DFT results

r2SCAN+SOC predicts that free carriers (electrons) in Ca2Ga2GeO7 (space group P2_1, monoclinic) has a maximum PF/τ at 300 K of 2.6 ×10¹⁰ W/(m K² s), a maximum PF/τ at 600 K of 7.3 ×10¹⁰ W/(m K² s) and a maximum PF/τ at 900 K of 13 ×10¹⁰ W/(m K² s).

r2SCAN+SOC predicts that holes in TiIrZnAl (space group F-43m) (remark: The undoped crystal's own electrons and holes change the coefficient by 10 μV/K or more up to 10¹⁹ per cm³ at 600 K and up to 10²⁰ at 900 K, and the second set's often at heavier doping and lower temperature too. Those values hang on the gap, and on giving electrons and holes the same relaxation time. HSE06 gives these bands a gap of 0.71 eV) has a maximum PF/τ at 300 K of 24 ×10¹⁰ W/(m K² s), a maximum PF/τ at 600 K of 83 ×10¹⁰ W/(m K² s) and a maximum PF/τ at 900 K of 130 ×10¹⁰ W/(m K² s).